Calculated properties

Within HSE06+D3(BJ), a regular Sn-Al bond near the interface of amorphous Al₂O₃ on SnO(001) (0.7 Å into the SnO from interface 1, at a site bonded to 1 Al + 4 O) (remark: one site in one model) is found to have a net spin moment (charge state 0) of 0.00 μB and a shortest distance across the site, Sn-Al (charge state 0) of 2.66 Å.
Within LAK on r2SCAN geometries, an O atom (bonded to 1 In and 2 Ga; 3.80 Å from the defect) at an O vacancy (charge +2; the missing O was bonded to 1 In and 2 Ga; nearest metals Ga at 2.2 Å, In at 2.3 Å, Ga at 2.7 Å, Ga at 2.9 Å and Ga at 3.3 Å) in amorphous In-Ga-O with In:Ga = 1:5 (remark: such values missed their lab check; a learned potential made the glass) is found to have a quadrupole coupling C_Q of ¹⁷O of 6.00 MHz.
an ordinary Si–O bond near the interface between the SiO₂ film and Si₀.₅Ge₀.₅(001) strained to match Si (0.8 Å into the amorphous SiO2 from interface 1, total charge 0, reaction: Si-O + HF → Si-F + H-O) was studied in r2SCAN + harmonic transition-state theory (remark: one path at one site in one model; an end point may not be fully relaxed; only H's modes are counted, with one too many at the saddle; no tunnelling; not checked against measurements), where its kinetic isotope effect on the forward rate, hydrogen over deuterium (at 125 °C) equals 1.8, its kinetic isotope effect on the forward rate, hydrogen over deuterium (at 400 °C) equals 1.4, its kinetic isotope effect on the reverse rate, hydrogen over deuterium (at 125 °C) equals 2.1 and its kinetic isotope effect on the reverse rate, hydrogen over deuterium (at 400 °C) equals 1.5.
Within r2SCAN+rVV10, I adsorbed on clean W(110), coverage 3.5 nm⁻² (0.85 nm² cell) (remark: from a provisional projection) is found to have a mean ICOHP of the intact back bonds to W before the modification (surface W bonded to 1 I of the added atoms) of -2.60 eV and a mean ICOHP of the intact back bonds to W after the modification (surface W bonded to 1 I of the added atoms) of -2.52 eV.
Within DFT-r2SCAN, an O atom (bonded to 2 Ga and 1 Zn; 3.19 Å from the defect) at interstitial H (charge +1; as a hydroxyl; nearest metals Zn at 2.4 Å, Ga at 2.6 Å, In at 2.7 Å, Ga at 2.9 Å and Ga at 3.3 Å) in amorphous multicomponent oxide with In, Ga and Zn cations in a mole ratio of 1:4:1 (remark: not checked against measurements; a learned potential made the glass; without the cell's charged background, about 0.2 eV higher per unit of positive charge; with the core hole its sign may differ) is found to have an initial-state O 1s binding-energy shift (relative to its element's mean in the defect-free film) of -0.38 eV and an initial-state O 1s binding-energy shift (relative to the same atom without the defect) of 0.03 eV.
a single fluorine atom on an unsupported h-BN monolayer missing one nitrogen atom (the relaxed defect's two sides differ, and one is called the upper) was studied in rev-vdW-DF2 on r2SCAN+rVV10 geometries (remark: r2SCAN+rVV10 missed the one such barrier measured; partly strain, at r2SCAN+rVV10's lattice constant), where its energy relative to the free atom (at the transition state for passing through) equals -3.08 eV, its energy relative to ½ F2 (at the transition state for passing through) equals -1.90 eV and its energy relative to an adatom on the pristine sheet (at the transition state for passing through) equals -1.00 eV.
The Mg_Ti-Hᵢ associate in antiferrodistortive SrTiO₃ (charge 0, spin 1/2, about C1 symmetry, nucleus: Ti with 6 O at 1.85 to 2.08 Å, 2.02 Å from the atom with the most spin) was studied in PBEsol on HSE06 geometries (remark: this charge is never the stable one; some of the distortion may be the host's own), where its isotropic ⁴⁷Ti hyperfine coupling a equals 2.41 MHz, its axial ⁴⁷Ti hyperfine coupling b (A∥ = a + 2b) equals -0.12 MHz, its quadrupole coupling eQVzz/h of ⁴⁷Ti equals 15.1 MHz and its net spin on the atom (in its Voronoi cell) equals -0.023 electrons.
W on Hf's site next to a vacancy of O in monoclinic HfO2 (P21/c) (on the O site with 3 Hf neighbours at a mean 2.08 Å, net spin 1 μB at charge +3 and 2 μB at charge +2) was studied in DFT-r2SCAN (remark: the spin is unsure; the pair isn't bound at some charges; the host also self-traps holes; such values missed their lab check), where its emission width at 0 K (hole capture at charge +2) equals 0.51 eV.
Within DFT-HSE06, H_i near the SiO₂/Al₀.₂₅Ga₀.₇₅N interface, both polar faces of Al₀.₂₅Ga₀.₇₅N (1.5 Å into the amorphous SiO2 from interface 1, the metal face, (0001), of Al0.25Ga0.75N against SiO2, bonded to 1 N at charge +1, bonded to 1 Al at charge -1, Fermi level at the VBM of Al0.25Ga0.75N, against H2 molecules) (remark: one site in one model; the H stays a proton, with its electrons on the stack's own atoms; not checked against measurements) is found to have a formation energy (charge 0) of 1.57 eV.
polar orthorhombic (Pca21) HfO2 with Ba on 6.25% of the cation sites and compensating vacancies on 3.12% of the O sites ((001) film at -2% biaxial strain, one quasi-random Hf30Ba2O62 cell) was studied in DFT-PBEsol (remark: not checked against measurements), where its lattice constant a equals 5.168 Å, its lattice constant b equals 4.916 Å and its lattice constant c equals 5.171 Å.
Within BEEF-vdW on rev-vdW-DF2 geometries, an ordered monolayer of the amine C18H39N (R-NH2 → RNH2*, R = octadecyl) on pristine (110) face of RuAl (remark: not checked against measurements; r2SCAN+rVV10's magnetism here may be an artefact; a small difference, which magnifies errors) is found to have a reaction energy per added molecule (on going from 3.19 to 3.99 per nm², negative if favourable) of -1.1 eV and a reaction energy per added molecule (on going from 3.99 to 5.32 per nm², negative if favourable) of -1.3 eV.
Al–N bond cleavage in Al(OH)₂(H₂O)-NHAl(OH)₂(H₂O) (a cluster model of AlN) by HCl in aqueous solution (3 further explicit waters, etchant at 1 mol/L, its parts already together, direct path with no adduct) was studied in PBE0-D3(BJ)/SMD//B3LYP-D4 (remark: this method missed its lab check; the change with temperature is unreliable; the metal has fewer neighbors than in many solids, so may react far more easily than its film; the metal may hold too few waters; ωB97M-V's barriers on metals are below measured ones; forms with a further bridge, which can be much lower, were left out), where its log10 of the Eyring rate per bond in s⁻¹ (80 °C, 1 mol/L of preassociated etchant) equals 4.2.
Within DFT-r2SCAN, the Ca_Al-Ge_Al associate in wurtzite AlN (in its lowest form at each charge) (remark: not checked against measurements) is found to have a relaxation volume (charge +1, Fermi level at the valence band top) of 12.7 Å³, a relaxation volume (charge +1, Fermi level at the conduction band bottom) of 19.4 Å³, a slope of the formation energy with tensile biaxial strain in the (001) plane (charge +1, Fermi level at the valence band top) of -178 meV/%, a slope of the formation energy with tensile strain under uniaxial stress along [100] (charge +1, Fermi level at the valence band top, minimum over orientations) of -73 meV/% and a slope of the formation energy with tensile strain under uniaxial stress along [100] (charge +1, Fermi level at the valence band top, maximum over orientations) of -56 meV/%.
the SiH₃CH₃–MoSi₂(110) adsorption system (tetragonal substrate, molybdenum/silicon surface termination) was studied in r2SCAN+rVV10//rev-vdW-DF2 (remark: the same calculation in rev-vdW-DF2 missed its lab check on binding energies), where its harmonic free energy of adsorption at 10 Pa (200 °C) equals -0.36 eV, its harmonic free energy of adsorption at 10 Pa (300 °C) equals -0.12 eV and its harmonic free energy of adsorption at 10 Pa (400 °C) equals 0.12 eV.
Within G0W0@ωB97X-D3(BJ)//ωB97X-D3(BJ), gaseous InMe2(CF3) (name: dimethyl(trifluoromethyl)indium) (remark: not checked against measurements) is found to have a binding energy of occupied level 2 (counted from the highest, with levels of like energy grouped) of 10.2 eV, a binding energy of occupied level 3 (counted from the highest, with levels of like energy grouped) of 13.5 eV, a binding energy of occupied level 4 (counted from the highest, with levels of like energy grouped) of 14.2 eV, a binding energy of occupied level 5 (counted from the highest, with levels of like energy grouped) of 14.3 eV, a binding energy of occupied level 6 (counted from the highest, with levels of like energy grouped) of 14.4 eV and a binding energy of occupied level 7 (counted from the highest, with levels of like energy grouped) of 14.9 eV.
Within LC-ωPBE-D3(BJ)/SMD//B3LYP-D4, the HF-mediated cleavage, with H₃PO₄, of the Si–N bond in the SiO_xN_y cluster Si(OSiH₃)₂(NH₂)–NHSiH₃ in aqueous solution (3 further explicit waters, etchant at 1 mol/L, its parts already together, associative path) (remark: this method missed its lab check) is found to have a Gibbs energy of the reactant complex relative to the separated reactants (25 °C) of -3.6 kJ/mol, a Gibbs energy of the first transition state relative to the separated reactants (Si-O forms, 25 °C) of 6.5 kJ/mol, a Gibbs energy of the first intermediate relative to the separated reactants (adduct, 25 °C) of -27.6 kJ/mol, a Gibbs energy of the second transition state relative to the separated reactants (2 H transfers, 25 °C) of -10.3 kJ/mol, a Gibbs energy of the second intermediate relative to the separated reactants (adduct, 25 °C) of -34.3 kJ/mol and a Gibbs energy of the third transition state relative to the separated reactants (Si-F forms and H transfer, 25 °C) of 2.0 kJ/mol.